Calculated properties

Experiment gives unstrained CdAs2 (tetragonal, I4122) a band gap of 1.0 eV. PBEsol gives CdAs$_2$ (space group I4$_1$22, no. 98) (-2% biaxial strain in the (001) plane) a computed band gap of 0.00 eV. r2SCANh gives PbHg3TeSe3 (space group Cm) a computed band gap of 1.54 eV. HSE06+D3(BJ) gives LaBr$_2$I (space group R-3m, no. 166) a computed band gap of 3.29 eV. evGW0@r2SCAN gives ordered In$_{0.4}$Al$_{0.6}$N (space group R3m, no. 160) a computed band gap of 2.07 eV. PBE0 gives ordered Mg$_{0.75}$Zn$_{0.25}$O (space group P3m1, no. 156) (+1.5% biaxial strain in the (0001) plane) a computed band gap of 4.52 eV. HISS gives ordered AlSCl$_{0.5}$Br$_{0.5}$ (space group Cm, no. 8) (+2.4% biaxial strain in the (010) plane) a computed band gap of 5.03 eV. DD-r2SCANH predicts that BeZnSeTe (space group Pmm2, no. 25) (+1.5% uniaxial strain along [001], other dimensions held) has a computed band gap of 2.60 eV. HSEsol predicts that AlB$_2$PAs$_2$ (space group Imm2, no. 44) has a computed band gap of 1.27 eV. CAM-B3LYP predicts that CsNbO3 (space group P4mm) (on the lattice of TlNbO3) has a computed band gap of 6.28 eV. HSE12 gives W3Zn2CdAl6 (space group Fmmm) a computed band gap of 0.00 eV. HSE06 predicts that CdTl$_4$Sb$_4$Te (space group R3m, no. 160) (on the lattice of CdTl4Sb4Se) has a computed band gap of 0.00 eV. Experimentally, unstrained NaCl (NaCl structure, Fm-3m) has a band gap of 8.5 eV (approximate value). DD-RSH-CAM predicts that rock-salt NaCl (+1.6% biaxial strain in the (110) plane) has a computed band gap of 8.63 eV.